Computed values

| Compound | Space group | System | Functional | Remark | Result |
|---|---|---|---|---|---|
| low-temperature monoclinic barium bismuth oxide | P21/c | N replacing O, Wyck. 4e, frac. coords 0.19 0.25 0.46, defect's lowest-energy growth limit | r2SCAN with HSE06 band edges | further charges may be stable | charge-state +1 formation energy (EF at the VB maximum) 3.94 eV; charge-state -1 formation energy (EF at the VB maximum) 4.99 eV |
| tetragonal BaO5PtSm2 | P4/mbm | (001) surface plane, terminated by a half-occupied layer of O, with Sm2O beneath and, on the other side, terminated by a half-occupied layer of O, with BaPt beneath | DFT (r2SCAN) | - | average surface energy 1.54 J m-2; empty surface state depth below EC 1.68 eV; tensile surface stress averaged over both faces and all in-plane directions -0.1 N/m |
| cubic Mg23Sr6 | Fm-3m | (111) surface plane, terminated by 2 Mg (out of 3 Mg), with Mg beneath and, on the other side, terminated by Mg (out of 3 Mg), with Mg beneath | DFT (r2SCAN) | - | average surface energy 0.70 J m-2; tensile surface stress averaged over both faces and all in-plane directions 0.4 N/m |
| tetragonal BaCu8P4 | I4/m | - | DFT (r2SCAN) | - | Cu–P nearest-neighbor distance 2.25 Å; Ba–P nearest-neighbor distance 3.41 Å |
| cubic Ag2Na | Fd-3m | (111) surface plane, terminated by a half-occupied layer of Ag, with Na beneath | DFT (r2SCAN) | - | work function φ 3.1 eV |
| tetragonal InPd2Y2 | P4/mbm | (201) surface plane, Pd-terminated, with Y beneath | DFT (r2SCAN) | - | azimuthally averaged tensile surface stress 0.9 N/m |
| trigonal barium metaantimonate | P-31m | Cl replacing O | DD-RSH-CAM | further charges may be stable | charge-state transition level (+/-) referenced to the VBM 5.89 eV; charge-state transition level (+/-) under the CBM 0.91 eV |
| trigonal Br6CaLiY | P-31c | interstitial H atom, under the most favorable growth conditions for the defect | r2SCAN+rVV10 with HSE06 band edges | - | defect formation energy with EF halfway between the VBM and CBM 2.09 eV |
| alpha-Al2O3 | R-3c | La on Al's site next to interstitial Cu | hybrid DFT (HSE06) | La_Al–Cu_i(+4) may not be converged; another spin is within 0.1 eV | magnetic moment (q = +4) 1 μB |
| Ga7AlSb8 | F-43m | Mg on Ga's site, site 24g at 0.0 0.25 0.25, in the growth that favours it most | r2SCAN+rVV10 with HSE06 band edges | - | charge-state 0 formation energy (EF at the VB maximum) 0.80 eV; charge-state -1 formation energy (EF at the VB maximum) 0.82 eV |
| monoclinic Eu3NbO6 | P21/c | (001) surface plane, O-terminated, with 2 Eu beneath | DFT (r2SCAN) | - | work function φ 1.7 eV |
| hexagonal tungsten silicide | P6222 | P replacing Si, under the most favorable growth conditions for the defect | r2SCAN with HSE06 band edges | - | defect formation energy with EF halfway between the VBM and CBM 1.46 eV |